## amorphous Ga2O3, O atom (bonded to 3 Ga; 2.11 Å from the defect) at interstitial H (charge +1; as a hydroxyl; nearest metals Ga at 2.4 Å, Ga at 2.5 Å, Ga at 2.7 Å, Ga at 3.0 Å and Ga at 3.5 Å)
LAK on r2SCAN geometries results
remark: such values missed their lab check; a learned potential made the glass; includes a lasting rearrangement of the glass
¹⁷O quadrupole coupling constant (C_Q): -3.84 MHz

## Al(C₂H₅)₃ on RuAl(100) with Al termination and an F precoverage of 11.2 per nm², lateral cell area: 1.07 nm²
optB88-vdW//rev-vdW-DF2 results
remark: the same calculation in rev-vdW-DF2 missed its lab check on clean surfaces; the layer rearranges into a higher form than its reference, and a lower one may exist; it may split as it lands
E_ads (negative if bound): -1.65 eV

## RuCl₂(CO)₃ on Ru/Si-terminated RuSi(110) (CsCl type) with 10.3 H/nm² precoverage, lateral cell area: 0.97 nm²
rev-vdW-DF2 results
remark: this method missed its lab check on clean surfaces
E_ads (negative if bound): -2.21 eV
change in E_ads with respect to the pristine surface (positive = less strongly bound): 0.94 eV

## monoclinic zirconium(IV) oxide, carbon-hafnium pair (CO–HfZr), charge -1, spin 1/2, on the O site with 4 Zr at a mean 2.21 Å, about C1 symmetry, nucleus: O with 4 Zr at 2.14 to 2.28 Å, 2.69 Å from the atom with the most spin
HSE06 results
remark: this charge is never the stable one
¹⁷O HFC principal value Aii (lowest in magnitude): -1.42 MHz
¹⁷O HFC principal value Aii (second largest in magnitude): -1.83 MHz
largest-magnitude principal value of the ¹⁷O hyperfine tensor: -14.2 MHz
core spin-polarisation contribution to A_iso(¹⁷O): 3.08 MHz

## alpha-aluminum(III) oxide, gallium-vacancy pair (GaAl–VO), charge -2, atom: O with 3 Al at 1.82 to 1.90 Å and 1 Ga at 2.15 Å, 1.9 Å from the defect
r2SCAN ΔSCF results
remark: such values missed their lab check
O 1s core-level shift relative to the perfect crystal: -1.44 eV
initial-state component of the oxygen 1s XPS chemical shift, referenced to the defect-free host: -1.05 eV
final-state relaxation contribution to the O 1s BE shift from the perfect-lattice value: -0.39 eV

## 4H-SiC (P63mc), vanadium (V, which isn't a vacancy) on Si's site next to interstitial C, 4H polytype, charge 0, spin 1/2, on the quasi-cubic site of Si, about Cs symmetry, nucleus: Si with 4 C at 1.85 to 1.89 Å, 3.33 Å from the atom with the most spin, mean of 2 alike
HSE06 results
atomic spin population (Voronoi partitioning): 0.030 electrons
spin-up minus spin-down s occupation in the atom's PAW sphere: 0.007 electrons
p contribution to the site's PAW-sphere spin magnetisation: 0.020 electrons
d-orbital spin population in the atom's PAW sphere: 0.002 electrons

## monoclinic HfO2(010) between Mo(110) electrodes with 5.6 more O per nm², O atom (bonded to 3 Hf at 2.09 to 2.16 Å and 1 Ti at 2.32 Å; bonded to the added Ti; 4.3 Å into the monoclinic HfO2(010) from the electrode's outer plane) at Ti on Hf's site (3.2 Å into the monoclinic HfO2(010) from the electrode's outer plane) in a stack
LAK ΔSCF on r2SCAN geometries results
remark: atoms' shifts narrowly missed their lab check; one small model of the interface
change in the same atom's O 1s binding energy on introducing the defect: -0.30 eV

## Al₀.₂₅Ga₀.₇₅N/SiO₂ heterostructure formed on the polar surfaces of Al₀.₂₅Ga₀.₇₅N, Al atom (bonded to 4 N at 1.79 to 1.90 Å; 1.8 Å from the defect's centre; 1.5 Å into the Al0.25Ga0.75N from the interface at the N face (000-1) of Al0.25Ga0.75N) at an N dangling bond (backed by two Ga and one Al) (charge -1; 1.0 Å into the Al0.25Ga0.75N from the interface at the N face (000-1) of Al0.25Ga0.75N) in a stack
PBEsol ΔSCF on HSE06 geometries results
remark: atoms' shifts narrowly missed their lab check; one small model of the interface; the frozen core made Al's shifts 12% off in test molecules
change in the same atom's Al 2p binding energy on introducing the defect: -1.10 eV
initial-state contribution to the Al 2p core-level shift relative to the same atom without the defect: -1.06 eV
final-state contribution to the Al 2p core-level shift relative to the same atom without the defect: -0.04 eV

## ordered Hf₀.₅Zr₀.₅O₂ (Pc), tantalum-vacancy pair (TaHf–VO), polar orthorhombic phase, Hf and Zr in alternate (001) planes, charge 0, spin 1/2, on the O site with 2 Hf and 2 Zr at a mean 2.19 Å, about C1 symmetry, nucleus: Ta with 6 O at 2.03 to 2.18 Å, part of the defect and with the most spin
HSE06 results
remark: transition-metal guests' couplings missed their lab check; the orbital term is left out, and may be large; the isotropic part lacks core polarization; in a test radical the isotropic part was over 25% off the all-electron value
tantalum-181 axial hyperfine constant (A∥ − a)/2: -59.4 MHz

## single Ni adatom on 3%-biaxially-tensile-strained monolayer MoS₂
HSE06//r2SCAN+rVV10 results
remark: the same calculation in r2SCAN+rVV10 missed its lab check on barriers
lowest hopping diffusion barrier: 0.696 eV

## bare (100)-oriented ZrN surface, ordered monolayer of the phosphonic acid C18H39O3P (R-PO(OH)2 → RPO3H* + ½ H2, R = octadecyl), 1-molecule cell, 4.77 molecules/nm²
BEEF-vdW on rev-vdW-DF2 geometries results
remark: this kind of calculation missed its lab check; such changes were mostly too negative
coating-induced work function change: 0.25 eV

## palladium (Pd) (Fm-3m), Pᵢ migration
r2SCAN + harmonic transition-state theory results
remark: not checked against measurements; run without spin, though r2SCAN would give the crystal moments
common logarithm of the diffusion constant in m² s⁻¹ at 100 °C: -24.2
common logarithm of the diffusion constant in m² s⁻¹ at 400 °C: -15.9
common logarithm of the diffusion constant in m² s⁻¹ at 800 °C: -12.1
effective activation energy of diffusivity, −kB d(ln D)/d(1/T), at 400 °C: 1.38 eV
log10 D0 (D0 in m²/s, T = 400 °C): -5.6